Calculated properties

| Crystal | Symmetry | Case | Method | Remark | Result |
|---|---|---|---|---|---|
| vacuum-separated HfO2 (001) slab containing 8 cation planes and constructed from the non-centrosymmetric orthorhombic structure (space group Pca2_1) | - | [001] polar axis, 1×2 in-plane supercell, 1 extra O²⁻ on the positive surface and 1 missing from the negative surface per 52 Å² | one-shot HSE06 on r²SCAN+rVV10 orbitals and geometries | not checked against measurements; the k-mesh can miss a band edge | electron affinity (polarization's negative face) 3.32 eV |
| bare Cu(111) | - | ordered monolayer of the phosphonic acid C6H2F5O3P (R-PO(OH)2 → RPO3H* + ½ H2, R = pentafluorophenyl) | BEEF-vdW on rev-vdW-DF2 geometries | not checked against measurements; a small difference, which magnifies errors | reaction energy per added molecule (on going from 3.04 to 3.64 per nm², negative if favourable) -1.3 eV |
| the aqueous cleavage of the Ge-Si bond of Ge(SiH3)(OH)2-SiH3 (a cluster model of SiGe) by OH⁻ | - | 4 further explicit waters, etchant at 1 mol/L, associative path | ωB97M-V/SMD//B3LYP-D4 | this method missed its lab check | electronic energy of the reactant complex relative to the separated reactants -58.7 kJ/mol; electronic energy of the first transition state relative to the separated reactants (Ge-O forms and H transfer) -36.7 kJ/mol; electronic energy of the first intermediate relative to the separated reactants (adduct) -54.9 kJ/mol; electronic energy of the second transition state relative to the separated reactants (Ge-Si breaks) -0.2 kJ/mol; electronic energy of the second intermediate relative to the separated reactants (with the bond broken and a new group on the center) -0.2 kJ/mol; electronic energy of the third transition state relative to the separated reactants (H transfer) 15.4 kJ/mol |
| breakup of surface-bound CH3OH into adsorbed CH3 and OH fragments on the (110) face of molybdenum already carrying 1.7 C6H6 per square nanometer | - | surface cell area 1.75 nm² | rev-vdW-DF2 | not checked against measurements | reaction energy (each species adsorbed separately) -1.87 eV |
| H interstitial near the SiO2/GaN(1-100) interface | - | site in a-SiO2 at 4.6 Å from interface no. 1, bound to 1 O in the +1 state and to 1 Si in the -1 state | HSE06 | one site in one model; a metastable level; its depth differs with its charge; this method missed its lab check | transition level above valence band of GaN (0/-1) 2.68 eV; transition level below conduction band of GaN (0/-1) 0.53 eV; transition level above valence band of amorphous SiO2 (0/-1) 3.72 eV; transition level below conduction band of amorphous SiO2 (0/-1) 3.75 eV |
| amorphous phase of In-Ga-Zn-O with 1:3:2 cation stoichiometry | - | H atom (neighbours Zn at 1.68 Å (which has 3 O), In at 2.05 Å (5 O); nearest O at 2.76 and 2.81 Å) at an O vacancy holding one H (charge +1; as H on metal; the missing O was bonded to 2 In, 1 Ga and 1 Zn; nearest metals In at 2.0 Å, Zn at 2.1 Å, In at 2.4 Å, Ga at 3.0 Å and Ga at 3.3 Å) | r2SCAN | such values missed their lab check, which had only other elements; a learned potential made the glass | quadrupole coupling C_Q of ²H 0.046 MHz; field-gradient asymmetry η 0.56 |
| adsorbate-free β-Si3N4(0001) surface | - | band of the C-H stretch of CH3 bonded to two Si (the 2nd highest in wavenumber of 3 such; one mode per cell) at the reacting site after the step SiMe3(NMe2) → SiMe3* + NMe2*, cell area 1.5 nm² | rev-vdW-DF2 | not checked against measurements; the product may have lower forms | infrared intensity (per cell, field normal to the surface) 6.5 km/mol |
| a-SiO2 with 4.1 OH/nm² | - | etch step (*O)2SiF2 + HF(g) + NH3(g) → (*O)SiF3 + *OH + NH3(g) (HF breaking the Si-O back bond, with NH3 as the proton's relay; once the site has reacted with 1 HF), starting geometry around one Si atom: Si-F bonds of 1.57 and 1.58 Å, Si-O bonds of 1.59 and 1.61 Å, in a cell of 1.45 nm² | ωB97M-V//r²SCAN+rVV10 with a CCSD(T) cluster correction | not checked against measurements; a proton is already shared or passed in the adsorbed state; one patch of a glass that a learned potential made; one site of one small amorphous model; the surface is metastable, as it has a lower form | co-adsorption energy of both molecules before reaction (negative if bound) -1.56 eV |
| amorphous TiSi2O6 with one added Mo atom | - | defect charge +3, EF at mid-gap, mean over cells (lowest-energy site in each) | DD-PBE0 on r²SCAN geometries | not checked against measurements; a learned potential made the glass | solution energy (against a free Mo atom) -4.91 eV |
| SiO2 on the polar faces of Al0.25Ga0.75N | - | N atom (bonded to 2 Al at 1.80 Å and 1 Ga at 1.85 Å; 0.0 Å from the defect's centre; 1.1 Å into the Al0.25Ga0.75N from the interface at the N face (000-1) of Al0.25Ga0.75N) at an N dangling bond (backed by two Al and one Ga) (charge -1; 1.1 Å into the Al0.25Ga0.75N from the interface at the N face (000-1) of Al0.25Ga0.75N) in a stack | HSE06 ΔSCF | atoms' shifts narrowly missed their lab check; one small model of the interface | core-level N 1s binding-energy shift (relative to the same atom without the defect) -2.84 eV |
| gaseous Sn(OEt)4 | - | name: tetraethoxotin | G0W0@ωB97X-D3(BJ)//ωB97X-D3(BJ) | not checked against measurements | binding energy of occupied level 2 (counted from the highest, with levels of like energy grouped) 10.4 eV; binding energy of occupied level 3 (counted from the highest, with levels of like energy grouped) 10.9 eV; binding energy of occupied level 4 (counted from the highest, with levels of like energy grouped) 11.2 eV; binding energy of occupied level 5 (counted from the highest, with levels of like energy grouped) 11.8 eV; binding energy of occupied level 6 (counted from the highest, with levels of like energy grouped) 13.2 eV; binding energy of occupied level 7 (counted from the highest, with levels of like energy grouped) 13.5 eV |
| β-Ga2O3 | #12 | (Ca_Ga + Be_Ga) complex, charge -1, spin 1/2, on the Ga site with 4 O at a mean 1.84 Å and the Ga site with 6 O at a mean 2.00 Å, about C1 symmetry, nucleus: Ca with 6 O at 2.15 to 2.35 Å, part of the defect, 2.33 Å from the atom with the most spin | HSE06 | the isotropic part lacks core polarization | isotropic ⁴³Ca hyperfine coupling a 2.22 MHz; axial ⁴³Ca hyperfine coupling b (A∥ = a + 2b) -0.34 MHz |